Simulation summary

We ran LAK on r2SCAN geometries on an O atom (bonded to 3 In and 1 Zn; 3.18 Å from the defect) at an O vacancy holding one H (charge +1; as H on metal; the missing O was bonded to 1 In, 1 Ga and 2 Zn; nearest metals Ga at 1.9 Å, Zn at 2.0 Å, In at 2.1 Å, Zn at 2.6 Å and Ga at 3.5 Å) in amorphous InGaZnO4 cooled from the melt at 270 K/ps (remark: such values missed their lab check; a learned potential made the glass) and found that its ¹⁷O quadrupole coupling C_Q (eQV_zz/h) is 2.30 MHz.